We ran rev-vdW-DF2 on the transition state for B penetration into the Cu(100) surface (1.7 B atoms per nm², between the lowest-energy surface and subsurface (depth ≤ 2.15 Å) sites) and found that its largest displacement of a host atom is 1.07 Å and its strain energy of the host lattice is 0.99 eV.

When the reaction Ta(NH2)Cp(CO)3* → TaCp(CO)3* + NH2* on N-terminated ε-TaN(10-11) is calculated with optB88-vdW//rev-vdW-DF2 (remark: the same calculation in rev-vdW-DF2 missed its lab check), the activation barrier from the adsorbed reactant is 0.00 eV.

When HCOOH* dissociation to HCOO* + H* on F/Mo(321) with 10.8 F atoms/nm² (slab cell with a surface area of 1.11 nm²) is calculated with rev-vdW-DF2 (remark: this method missed its lab check on clean surfaces' barriers; any barrier to entering the layer is left out), the energy of the transition state relative to the gas-phase reactant is 0.06 eV.

When diffusion of the pair of substitutional Mn and a vacancy on Si sites along the Σ11 (113)[1-10] symmetric tilt grain boundary in fluorite NiSi2 is calculated with r2SCAN meta-GGA (remark: not checked against measurements), the migration barrier (along [1-10]) is 2.22 eV, the migration barrier (along [33-2]) is 2.59 eV, the migration barrier in the easiest direction minus the bulk's is 0.80 eV and the migration barrier in the easiest direction minus the bulk's, plus the segregation energy is 0.06 eV.

When As on Si's site next to Cl on C's site in 4H-SiC [P63mc] (on the hexagonal site of C and the hexagonal site of Si, net spin 0 μB at charge 0 and 1 μB at charge -1) is calculated with HSE06 hybrid DFT (remark: depends on the cell's size; such barriers missed their lab check, and real ones can be far lower), the classical capture barrier from the configuration-coordinate curves (electron capture at charge 0) is 0.13 eV and the Marcus capture barrier (electron capture at charge 0) is 0.12 eV.

When the (B_Si–Zr_Si) defect complex in quartz (SiO2) [P3221, trigonal] (charge 0, spin 1/2, about C1 symmetry, nucleus: B with 4 O at 1.40 to 1.49 Å, part of the defect, 1.48 Å from the atom with the most spin) is calculated with PBEsol on HSE06 geometries, the isotropic ¹¹B hyperfine coupling a is -15.9 MHz, the axial ¹¹B hyperfine coupling b (A∥ = a + 2b) is -2.68 MHz, the quadrupole coupling eQVzz/h of ¹¹B is 0.92 MHz and the net spin on the atom (in its Voronoi cell) is -0.009 electrons.

When the (Bi_Si–Si_i) defect complex in diamond cubic Si [Fd-3m, cubic] (overall spin moment 0 μB when the defect charge is +3, 1 μB when it is +2) is calculated with HISS (remark: one charge is never the lowest (negative U); the pair isn't bound at some charges; such values missed their lab check), the relaxation energy (charge +3, from the geometry of charge +2) is 0.38 eV, the Huang Rhys factor (charge +3, from the geometry of charge +2) is 20, the effective phonon energy (charge +3, along the +3/+2 configuration coordinate) is 19 meV, the relaxation energy (charge +2, from the geometry of charge +3) is 0.25 eV, the Huang Rhys factor (charge +2, from the geometry of charge +3) is 12 and the effective phonon energy (charge +2, along the +3/+2 configuration coordinate) is 20 meV.

We ran RPBE on r²SCAN geometries on Na diffusion by exchange with a vacancy in AuAl2 [Fm-3m, cubic] (substitutional on the Al site, paired with V_Al) (remark: not checked against measurements) and found that its solute-vacancy binding energy (positive if they attract) is 0.28 eV.